DFT results

Formula; Space group; Case; Functional; Remark; Result
Ca1 Ge1 O7 Si1 Zr1; #1; -1.6% biaxial strain in the (001) plane; HSE06; -; "calculated minimum direct band gap 6.571 eV; strain-induced change in total energy 5.019 meV/atom; ⟨σ_∥⟩ (tension positive) -3.693 GPa"
Al4 Ga1 Sb5; #119; -; PBEsol; doubtful; static k value 14.6